First-principles data

compound; space group; system; theory; remark; surface energy [J/m2]; expt.
(11-20) BrKO3 surface; R3m; 14.8 Å thick; DFT (PBEsol); -; 0.2; -
(110) NaCl-type CHf surface; -; 4.8 Å thick; PET-MAD-S 1.6 (machine-learned potential); -; 3.9; CHf (phase not stated): mean surface energy = 2.13 J/m² (1723 K, multiphase equilibrium)
TiSiO4; Pmn21; (100) surface, 8.4 Å film; DFT (PBEsol); -; 1.5; -
(010) HfN3TiZr surface; Imm2; 8.9 Å thick; rVV10; doubtful: it includes the strain energy of another functional's geometry; 1.6; -
(100) La2NiS4 surface; I4/mmm; 11.7 Å thick; DFT (PBE); -; 0.4; -
(11-20) LaY surface; P-6m2; 8.9 Å thick; DFT (LDA); -; 1.0; -
(010) Ba2Sn surface; Pnma; 8.5 Å thick; PET-OMAD-S+D3(BJ) (machine-learned potential); -; 0.7; -
(11-20) AsIMg2 surface; R3m; 8.9 Å thick; PBE+D3; doubtful: it includes the strain energy of another functional's geometry; 0.4; -
InGa2AlP4; Cm; (010) surface, 7.8 Å film; DFT (r2SCAN); -; 0.8; -
(111) L12 Fe3Ni surface; -; 8.1 Å thick; DFT (PBE); doubtful: it includes the strain energy of another functional's geometry; 2.0; -
(100) AgCuNiSn surface; Pmn2_1; 4.5 Å thick; MACE-MPA-0 (machine-learned potential); -; 0.8; -
(100) Ag3Sn surface; Pmmn; 9.6 Å thick; PW91; -; 0.7; -
(110) bcc In surface; -; 10.8 Å thick; DFT (PBEsol); doubtful: it includes the strain energy of another functional's geometry; 0.4; In (I4/mmm): mean surface energy = 0.63 J/m² (generally measured just below the melting point)
(110) GeRu surface; Pm-3m; 17.0 Å thick; DFT (r2SCAN); -; 1.4; -
(0001) α-quartz GeO2 surface; -; 5.6 Å thick; PET-OMAD-S+D3(BJ) (machine-learned potential); -; 1.9; -
Pt2GeSi; Pmn21; (100) surface, 3.7 Å film; DFT (PBE); -; 0.8; -
(0001) Mo3Te3Tl surface; P6_3/m; 9.1 Å thick; DFT (PBEsol); -; 0.9; -
C54 TiSi2; Fddd; (001) surface, 8.5 Å film; vdW-DF-cx; doubtful: it includes the strain energy of another functional's geometry; 2.3; -
(11-20) In2NP surface; P3m1; 3.8 Å thick; PET-MAD-S 1.6 (machine-learned potential); -; 0.5; -
HfTiGeSi3; C2; (100) surface, 8.6 Å film; DFT (PBE); doubtful: it includes the strain energy of another functional's geometry; 1.6; -
(0001) C40 MoSi2 surface; -; 8.8 Å thick; DFT (LDA); -; 2.4; -
(111) Cl6Cs2Ir surface; Fm-3m; 17.5 Å thick; DFT (PBE); doubtful: it includes the strain energy of another functional's geometry; 0.1; -
(100) Co2MoSi2V surface; Pmn2_1; 7.1 Å thick; PET-OMat-S (machine-learned potential); -; 2.9; -
(001) B27 BFe surface; -; 8.0 Å thick; DFT (PBE); -; 2.8; -
(010) Sb2Te3 surface; Immm; 6.2 Å thick; PET-OMat-S (machine-learned potential); -; 0.1; -
(100) ordered Ta0.5Nb1.5VC3 surface; C2/m; 9.2 Å thick; DFT (PBEsol); -; 3.2; -
(11-20) ordered GaP0.5As0.5 surface; P3m1; 3.9 Å thick; PBE+D4; doubtful: it includes the strain energy of another functional's geometry; 0.8; -
(11-20) ordered Cd0.5Hg0.5Te surface; R3m; 4.6 Å thick; PET-OMat-S+D3(BJ) (machine-learned potential); -; 0.3; -
PdAuSn8; C222; (010) surface, 17.6 Å film; MACE-MPA-0 (machine-learned potential); -; 0.3; -
(100) η2-AlCu surface; -; 10.9 Å thick; EAM (force field); -; 1.6; -
(100) Bi3Rb5Sr2 surface; I4/mmm; 8.8 Å thick; DFT (PBEsol); -; 0.3; -
(11-20) AlCScTe surface; R3m; 11.4 Å thick; DFT (PBE); doubtful: it includes the strain energy of another functional's geometry; 0.5; -